{"formula": "Pb2Si3", "sg": "C2/m, no. 12", "xc": "HSE06 hybrid DFT", "remark": "doubtful: it includes the strain energy of another functional's geometry", "ΔEf [eV per atom]": 0.3}